DFT results

Formula  System  Functional  Remark  Bond-averaged Br-La ICOHP for added Br atoms with La coordination number 3 [eV]  Mean ICOBI per Br–La bond, added Br with 3 La neighbors
La2O3 (0001) facet (hexagonal phase, hydroxylated with OH, rearranged) with Br in place of OH at an areal density of 5.0 nm⁻²  surface area of 1.20 nm² per cell  r2SCAN+rVV10  a rebuilt layer, which a real surface needn't reach; from a provisional projection  -2.16  0.37